ScGeO (P4/nmm), point defect Se_O, 1 in 8
functional: AM05
D(E) averaged from about 0.4 eV below to about 0.4 eV above E_F: 0.229 states/eV per atom

Sr₂Au₃Ga₄Sb (C222)
functional: MS-PBEl
D(E) averaged from about 0.4 eV below to about 0.4 eV above E_F: 0.373 states/eV per atom